According to MACE-MPA-0+D3(BJ) (machine-learned potential), I substituting for Se (site 4 of 5) in W3MoS3Se5 in P3m1 (1 in 15) has a substitution energy of 0.99 eV.

At the HSE06@PBE level, a two-dimensional structure of HfSSe in C2/m (1-layer slab) (remark: doubtful: the k-points may have missed a band edge, or a crossing of bands) shows a CBM depth below vacuum of 4.62 eV.